diamond-cubic Ge [Fd-3m], Y on Ge's site, at the measured lattice, charge 0, spin 1/2, about C3v symmetry, nucleus: Ge with 4 Ge at 2.45 to 2.48 Å, 4.35 Å from the atom with the most spin, mean of 3 alike; HSE (remark: this charge is never the stable one; probably depends on the cell's size; sensitive to the k-mesh); N↑ − N↓ in the atom's Voronoi cell 0.027 electrons; local s-channel spin population (PAW-sphere projection) 0.002 electrons; PAW-sphere p spin population of the atom 0.015 electrons
amorphous SiO2 with 4.1 F per nm², etch step (*O)SiF3 + HF(g) + NH3(g) → *OH + NH3(g) + SiF4(g) (HF breaking the last Si-O back bond, with NH3 as the proton's relay; once the site has reacted with 2 HF), at the Si that starts bonded to F at 1.56, F at 1.57, F at 1.57 and O at 1.60 Å, whose 1.60 Å bond breaks, 1.45 nm² cell; HSE06-D3(BJ)//r2SCAN+rVV10 (remark: one edge is a state of the slab's back; one patch of a glass that a learned potential made; one site of one small amorphous model; the surface is metastable, as it has a lower form); computed thin-slab bandgap (before the etch step, surface states included) 7.71 eV; vacuum-aligned HOMO level of the starting slab -9.67 eV; vacuum-referenced lowest unoccupied eigenvalue of the slab prior to the step -1.96 eV; computed thin-slab band gap including surface states after the reaction step and removal of any gaseous product 7.60 eV; highest occupied energy level of the slab relative to vacuum after the reaction step and removal of any gaseous product -9.43 eV; bottom of the slab's unoccupied states relative to vacuum at the end of the step, with any evolved gas removed -1.83 eV